Ni3Sn-type Ti3In was studied in DFT-PBE (remark: doubtful), where its density of states within about 0.2 eV of the Fermi level equals 0.868 states/eV per atom.

Within PET-OMat-S (machine-learned potential), Pb2SiGe3 in P3m1, No. 156 ((0001) biaxial strain, ε = +3%) is found to have a volume of 30.7 Å³ per atom.

Within revPBE, CaLuScTe2Se2 in P2/m, No. 10 (remark: doubtful) is found to have a mean electron effective mass of 0.36 electron masses.

Within PET-OMAD-S (machine-learned potential), Zn3S2Se in P3m1 (+4.5% biaxial strain in the (0001) plane, other dimensions held) is found to have an energy relative to the unstrained cell of 39.40 meV/atom and a mean in-plane stress, positive in tension of 6.280 GPa.

Pb2GaSbO6 in P4/mmm, No. 123 was studied in PET-OMat-S (machine-learned potential), where its bulk modulus equals 143 GPa.

Hf2Ti3N5 in R-3m, No. 166 ([0001] axis strained uniaxially by +1%) was studied in PET-OMAD-S (machine-learned potential), where its energy relative to the unstrained cell equals 0.946 meV/atom and its uniaxial stress, positive in tension equals 2.991 GPa.

Within DFT-PBEsol, hexagonal barium dichloride ([0001] axis strained uniaxially by -3%) is found to have a mean transverse strain of 0.885 %.

IrRu2Co in P-6m2, No. 187 was studied in DFT-PBE (remark: doubtful), where its net magnetic moment equals 0.31 μB per atom.

Within MACE-MPA-0 (machine-learned potential), Cs2ZrBr3I3 in R3m, No. 160 is found to have a formation energy of -1.64 eV per atom.

TaOCl3 in P42/mnm, No. 136 (P = 1.5 GPa) was studied in r2SCAN+rVV10, where its calculated smallest direct gap equals 3.485 eV.

Ni2GeTi in Pmmn, No. 59 was studied in DFT-PBE, where its density of states within about 0.2 eV of the Fermi level equals 0.523 states/eV per atom.

Within HSE06@PBE, Y2InN3 in P-3m1, No. 164 (+2% [0001] uniaxial strain, lateral dimensions fixed) is found to have a calculated band gap of 1.66 eV.

Within optB88-vdW, HfMoCN in P3m1, No. 156 (applied [11-20]–[0001] shear of +2.25%) is found to have a density of states within about 0.2 eV of the Fermi level of 0.370 states/eV per atom and a mean Fermi velocity of 3.813 10⁵ m/s.

ZrMoN2 in P-3m1, No. 164 was studied in DFT-PBEsol, where its volume equals 10.9 Å³ per atom.

Within DFT-PBE, bcc columbium is found to have a density of 8.549 g/cm³, a mean distance to the nearest neighbour of 2.862 Å, a lattice constant a of 3.305 Å and a mean distance from the Nb site to its 8 nearest neighbours of 2.862 Å. As measured, it has a density of 8.57 g/cm³ (cubic, 298 K) and a = 3.295 Å (bcc (A2)).

ZrVS4 in P-6m2 (-0.5% biaxial strain in the (0001) plane) was studied in PBE+D3(BJ), where its calculated band gap equals 0.00 eV.